Calculated properties

Calculations on InGeTaO6 [P42nm] (temperature: 300) with DFT-r2SCAN yield a lattice thermal conductivity along the c axis at 300 K (BTE, r2SCAN) of 12.72 W/(m·K).

With DFT-r2SCAN, we obtain for ordered Cd0.5Zn0.5Sb [P21/c] a volume of 26.9 Å3/atom.

With Boltzmann equation in r2SCAN+rVV10, we obtain for Cu2HgSiTe3S [Cm] a wave-like tunneling fraction of the lattice thermal conductivity at 300 K from the Boltzmann transport equation with r2SCAN of 5.97 %, a ratio of largest to smallest principal lattice thermal conductivity at 300 K from the phonon Boltzmann equation at the r²SCAN level of 1.48, a lowest principal lattice thermal conductivity at 300 K from the phonon Boltzmann equation with r2SCAN force constants of 1.00 W/(m·K), a mean relative phonon linewidth at 300 K (BTE, r2SCAN) of 3.63 % and a mean κ_lat at T = 300 K obtained by solving the phonon Boltzmann equation with r2SCAN force constants of 1.28 W/(m·K).

With DFT-r2SCAN, we obtain for CaHo6FeNi8Sb8 [F-43m] a shear modulus of 55 GPa and a Young's modulus of elasticity of 139 GPa.

With Boltzmann equation in r2SCAN+rVV10, we obtain for BaMgHgSb2 [P3m1] (remark: without scattering by electrons) a ratio of largest to smallest principal lattice thermal conductivity at 300 K from the phonon Boltzmann equation at the r²SCAN level of 1.67, a lowest principal lattice thermal conductivity at 300 K from the phonon Boltzmann equation with r2SCAN force constants of 1.02 W/(m·K) and a mean κ_lat at T = 300 K obtained by solving the phonon Boltzmann equation with r2SCAN force constants of 1.48 W/(m·K).

Calculations on triclinic perovskite bismuth nickelate with Boltzmann equation in r2SCAN+U yield a proportion of κ_lat due to intermode phonon tunnelling at 300 K (Boltzmann transport, r²SCAN+U) of 12.27 % and an average phonon linewidth-to-frequency ratio at 300 K from the Boltzmann transport equation with r2SCAN+U of 2.79 %.

With r2SCAN+rVV10, we obtain for the (10-12) surface of HoMg2S3 [P-3m1] a surface formation energy of 0.74 J/m2.

With DFT-r2SCAN, we obtain for Sc3Zr2N5 [C2/m] (spin-orbit: if heavy) a ρ_ph(300 K) along the best-conducting direction (r2SCAN, SOC-corrected where applicable) of 11.81 micro-ohm cm, a r2SCAN electrical resistivity anisotropy ratio (max/min, including any SOC correction) of 1.08, a resistivity due to phonon scattering at 77 K, calculated with Ziman's formula of 0.53 micro-ohm cm, a phonon-limited TCR at 300 K (r2SCAN, including any SOC correction) of 0.499 % per K, a Drude momentum relaxation time of electrons at 300 K in r2SCAN, with any spin-orbit coupling correction included of 11.7 fs and a Drude plasma frequency from r2SCAN, SOC-corrected where applicable of 5.82 eV.

Calculations on NaSc3S4 [R-3m] with DFT-r2SCAN yield a magnetic moment per atom of 0.00 μB per atom.

With r2SCAN+rVV10, we obtain for a GaAlSi2As2(11-21) slab [P63mc] (remark: may be polar) a surface formation energy of 1.20 J/m2.

With DFT-r2SCAN, we obtain for Sc6PdTe2 [Pnma] a calculated density of 5.05 g/cm³, a ΔE vs. competing phases of 2 meV atom⁻¹, a cohesive energy of 4.48 eV/atom and an electronic density of states at the Fermi level N(E_F) of 0.78 per eV per atom.

With DFT-r2SCAN, we obtain for VRu2Rh8Ir [P4/mmm] an intermediate-to-maximum principal plasma frequency ratio of 1, a solar-weighted absorptance of a planar surface of 20 %, a visible light transmittance of a film 10 nm thick of 8 %, a plasmonic quality factor −ε_1/ε_2 at 633 nm of 0.78, a reflectivity R(λ = 633 nm) of 79 % and a polarization-dependent reflectance difference (633 nm) of 1 points.

Calculations on MgHgZn2S4 [I-42m] with DFT-r2SCAN yield a magnetic moment per atom of 0.00 μB per atom.

Calculations on the (110) surface of SnO [P213] with DFT-r2SCAN yield a surface formation energy of 0.43 J/m2.

Calculations on Nb2MoTc2 [P4mm] with DFT-r2SCAN yield a calculated density of 9.95 g/cm³, a ΔE vs. competing phases of 31 meV atom⁻¹, a cohesive energy of 6.51 eV/atom and an electronic density of states at the Fermi level N(E_F) of 0.31 per eV per atom.

With DFT-HSE06, we obtain for Te3Se3 [R3] a calculated minimum vertical gap between the valence and conduction bands of 1.46 eV and a calculated band-gap energy (incl. SOC) of 1.15 eV. Measurements on Se0.5Te0.5 (alloy, P3121) find an optical gap of 0.75 eV (approximate, nominal composition, optical absorption).